[r2SCAN] amorphous InGaZnO4 (cooled at 3 K/ps), O atom (bonded to 1 In, 1 Ga and 2 Zn at 1.86 to 2.24 Å), defect-free, quenched sample 8 (remark: such values missed their lab check; a learned potential made the glass): ¹⁷O quadrupolar coupling constant C_Q = 2.76 MHz, electric field gradient asymmetry parameter = 0.81
[ωB97M-V//ωB97X-D3(BJ)] SO2F2⁻(g) → SOF2⁻(g) + O(g) (remark: not checked against measurements): D(0 K) = 4.22 eV
[PBEsol + defect scattering theory] RhSi (space group Pnma), Co on Si's site (remark: not checked against measurements; only the initial slope, as a whole at.% may add far less): Tr(Δρ0)/(3c) (c → 0) = 165 μΩ cm per at.%
[RPBE on rescaled rev-vdW-DF2 geometries] Al/Co-terminated CoAl(110) with one Co atom 4.1 Å below the surface replaced by Ta (remark: the same calculation in rev-vdW-DF2 missed its lab check on pure metals; run without spin, though it may be magnetic): Ta-on-Co substitutional formation energy E_form with chemical potentials from the elemental solids (Co ferromagnetic) = 2.63 eV
[rev-vdW-DF2] O-precovered Rh(111) (6.0 O per nm²) with adsorbed CHCHCHC, supercell area of 1.01 nm²: sum of net atomic Bader charges over the adsorbate = -0.14 e, Δφ on adsorption = -0.86 eV, top harmonic vibrational frequency of the adsorbed species = 3054 1/cm
[ωB97M-V/SMD//B3LYP-D4] third transition state in the aqueous cleavage of the Si-N bond of Si(SiH3)(NH2)2-NHSiH3 (a cluster model of silicon-rich nitride) by HF, 3 further explicit waters, etchant at 1 mol/L, associative path; at this point: Si-O forms: Si–N(leaving group) Wiberg bond index = 0.74, q_IAO(central Si) = 1.42 e, IAO atomic charge on the departing N atom = -1.19 e, Wiberg bond index of the forming Si–O bond = 0.12
[CCSD(T) with measured sublimation enthalpies] reaction Ir(EtCp)(cod)(g) + 15 HCOOH(g) → Ir(s) + 30 CO(g) + 51/2 H2(g), cod: 1,5-cyclooctadiene: enthalpy of reaction at 298 K = 22.35 eV
[PBEsol] Cu_6 cluster on hydroxylated α-Al2O3(0001) with 15.3 bridging OH groups per nm², lowest-energy isomer identified, without surface reaction (remark: the same calculation in r2SCAN+rVV10 missed its lab check): cluster binding energy per atom vs. separated adatoms on the surface (positive = bound) = 1.58 eV, E_detach (one atom to an isolated adatom) = 2.55 eV, excess energy per atom relative to the bulk metal = 1.56 eV, average binding energy per atom of the supported cluster, free-atom reference (positive = bound) = 2.52 eV, energy to split into supported clusters of 4 and 2 atoms = 2.24 eV, energy to split into supported clusters of 3 and 3 atoms = 3.27 eV
[transition-state theory on r2SCAN+rVV10] clean Cu(100), butanethiol adsorbed, surface cell area 1.01 nm²: Arrhenius Ea for molecular desorption at 250 °C = 1.18 eV, log10 of the prefactor of molecular desorption in s⁻¹ at 250 °C = 17.3, log10[k_des,mol (s⁻¹)] at 150 °C = 3.2, log10[k_des,mol (s⁻¹)] at 250 °C = 5.9, log10[k_des,mol (s⁻¹)] at 350 °C = 7.8, log10[k_des,mol (s⁻¹)] at 450 °C = 9.0
[LAK on r2SCAN geometries] amorphous In-Ga-Zn oxide (In:Ga:Zn = 4:2:3), O atom (neighbours Zn at 1.96 Å (which has 4 O), Ga at 2.02 Å (3 O), Zn at 2.06 Å (4 O), In at 2.09 Å (6 O); 3.17 Å from the defect) at an O vacancy holding one H (charge -1; as H on metal; the missing O was bonded to 1 In, 1 Ga and 1 Zn; nearest metals Ga at 1.4 Å, In at 1.8 Å, Zn at 2.2 Å, In at 3.2 Å and Zn at 3.3 Å) (remark: such values missed their lab check; a learned potential made the glass; it may ionize in a larger cell; metals trap two of the electrons, and in HSE06 such forms are almost never as stable as charge +1): ¹⁷O quadrupolar coupling constant C_Q = 1.77 MHz, electric field gradient asymmetry parameter = 0.73
[HISS] a-InGaZnO (In:Ga:Zn = 1:1:2) with one O atom replaced by N, O site, first coordination shell in the undefected structure: 2 Ga (1.86, 1.88 Å) + 1 Zn (1.99 Å) (remark: a learned potential made the glass; not checked against measurements, and a related check on crystals missed; a single hole may be bound too weakly; one site in one model; includes a lasting rearrangement of the glass): trap depth Ec − Et (0/1+) = 2.16 eV, trap level Et − Ev (0/1+) = 1.18 eV
[r2SCAN+rVV10] a single Si adatom on W(110): closest W separation at the energetically most favourable adsorption site = 2.43 Å, perpendicular height over the clean surface's highest atom, in the most favorable site = 1.77 Å, Bader charge at the most stable site = -0.33 e, absolute Hirshfeld spin moment of the adatom at its most stable site = 0.00 μ_B
[HSE06 on r2SCAN+rVV10 geometries] 5-layer stack of WS2 in AbA BcB CbC BcB CaC stacking, anion positions in capital letters, lowest atomic plane first (remark: not checked against measurements): change in average atomic-site electrostatic potential from layer 1 to layer 2 (numbered from the bottom up) = -42.2 mV, change in average atomic-site electrostatic potential from layer 2 to layer 3 (numbered from the bottom up) = -0.4 mV, change in average atomic-site electrostatic potential from layer 3 to layer 4 (numbered from the bottom up) = 0.1 mV, change in average atomic-site electrostatic potential from layer 4 to layer 5 (numbered from the bottom up) = -54.5 mV
[RPBE//r2SCAN+rVV10] H-precovered 4H-SiC(0001) surface with bilayer steps, bare only where the reaction needs open sites, reaction SiF4(g) → SiF3* + F* (dissociative adsorption) at two neighbouring atoms of a step's edge (bare C and bare C), 2.62 nm² supercell (remark: not checked against measurements): adsorption energy prior to reaction, negative for binding = 0.14 eV, overall reaction energy, from the separated reactants to the product = -0.03 eV
[r2SCAN with half a core hole] a-InGaZnO (In:Ga:Zn = 2:1:1), O atom (of those within 4 Å) whose 1s level changes most at an O vacancy (charge 0) (remark: such values missed their lab check; a learned potential made the glass; some sites may ionize in a larger cell; some sites include a lasting rearrangement of the glass): first-moment (centroid) shift ΔE of the O K-edge absorption versus the same atom in the defect-free host, mean for 16 sites = -0.11 eV, change in centroid energy of an atom's O K-edge absorption on introducing the defect, lowest of 16 sites = -0.64 eV, shift in the center of gravity of the O K-edge absorption spectrum relative to the same atom in the defect-free structure, highest value among 16 sites = 0.42 eV, variability (1 SD) of the shift in the intensity-weighted mean energy of the O K-edge absorption across 16 sites = 0.26 eV, ⟨ΔE_centroid⟩ (O K-edge XAS, same atom with defect minus without, mean over the 3 sites bonded to 2 In and 1 Ga) = 0.19 eV, ⟨ΔE_centroid⟩ (O K-edge XAS, same atom with defect minus without, mean over the 4 sites bonded to 2 In and 1 Zn) = -0.19 eV
[r2SCAN] wurtzite GaN (space group P63mc), B on Ga's site next to interstitial H, charge +1, Cs symmetry: hydrogen–nitrogen bond distance in the defect center = 1.011 Å, H···N distance from the defect H atom to the nearest acceptor it points toward = 2.381 Å, average B–N bond length over 3 bonds to the defect B = 1.525 Å, net spin magnetic moment = 0 μ_B
[r2SCAN-D4//ωB97X-D3(BJ)] dissociative electron capture by gaseous ScFCl2 to give ScCl2 + F⁻ (remark: not checked against measurements): thermochemical threshold Eth(0 K) = 3.55 eV
[ωB97X-D3(BJ)] gaseous SBr2, name: sulfur dibromide: harmonic vibrational frequency of mode 1 of 3 (ascending order) = 135 1/cm, harmonic vibrational frequency of mode 2 of 3 (ascending order) = 437 1/cm, harmonic vibrational frequency of mode 3 of 3 (ascending order) = 456 1/cm
[r2SCAN + Boltzmann transport] TiN/Rh(100) interface with fcc Rh and a thin melt-quenched TiN layer, areal atomic density of layer 43 nm⁻², 2 samples averaged, 116 Å² periodic surface cell (remark: this method missed its lab check; a learned potential made the layer; so thin a layer can crystallize, which makes the result depend on the cell): diffuse scattering fraction 1 - p (0 for specular scattering) = 0.754, one surface's contribution to (ρ − ρ0)d in a thick film = 5.02 μΩ cm nm
[PBE0-D3(BJ)/SMD//B3LYP-D4] aqueous cleavage of the Si-C bond of Si(OH)3-CH2NH2 (a cluster model of a low-k film, as made or after a plasma) by HF, associative pathway, 3 additional explicit waters, etchant concentration 1 mol/L (remark: this method missed its lab check; the change with temperature is unreliable): log10 of the Eyring rate constant per bond (s⁻¹) at 80 °C and 1 M etchant = -4.7
[rev-vdW-DF2] RuO3 adsorbed on Ru(0001) precovered with 9.8 O per nm², 1.02 nm² cell (remark: this method missed its lab check on clean surfaces): surface binding energy of the adsorbate, Eb (negative if bound) = -3.29 eV, change in adsorption energy relative to the clean surface (positive = weaker binding) = 1.64 eV
[ωB97M-V//ωB97X-D3(BJ)] gas-phase dissociation Mg(OH)(OMe)⁺ → Mg(OMe)⁺ + OH (remark: not checked against measurements): D(0 K) = 2.74 eV
[ωB97M-V//ωB97X-D3(BJ)] gaseous CoF(CO)⁻, anion of: carbonylfluorocobalt (remark: spin-contaminated): multiplicity of the most stable spin state = 2
[r2SCAN molecular dynamics] SiO2 (amorphous, 1.4 free OH/nm²), one impact of a neutral 25 eV Ar atom, incident along the normal, on a line that passes 1.52 Å from O 3.6 Å below the top and 1.12 Å from O 6.3 Å below the top, slab at 0 K, depths below the host's highest atom, negative above it (remark: one trajectory, not a mean; a learned potential made the glass): projectile depth at 37.5 fs = 2.86 Å, projectile depth at 44.3 fs = 3.49 Å, projectile depth at 67.5 fs = 5.15 Å, projectile depth at 129 fs = 4.09 Å, projectile depth at 250.5 fs = 2.02 Å, projectile depth at 372 fs = 0.36 Å